Calculated properties

r²SCAN gives In4B4As3Sb5 [Pmm2] (+0.75% uniaxial strain along [100]) a V/N of 23.9 Å^3/atom. rev-vdW-DF2 predicts that orthorhombic Ba2YZn4O8 [Cmmm] (remark: doubtful: the average over energy may be far from the value at the Fermi level itself, and can even change the other way) has an average DOS within approximately ±0.4 eV of the Fermi level of 0.212 states/eV per atom. SevenNet-0 (machine-learned potential) gives tetragonal AgTlI2 [I4/mcm] ((001) plane strained biaxially by -0.5%) a lowest optical-branch frequency at the BZ center (negative for an imaginary mode) of 13.15 1/cm. r2SCAN+rVV10 gives trigonal ScGe2SbTe5 [P3m1] a unit-cell edge length a of 4.205 Å, a c of 17.07 Å, a crystallographic density Dx of 6.036 g/cm3 and a ⟨dNN⟩ of 2.923 Å.